Compound; Symmetry; Theory; Calculated smallest direct gap [eV]
B4 C4 Cd1 Mg1; P2/m, #10; DFT-PBEsol; 1.048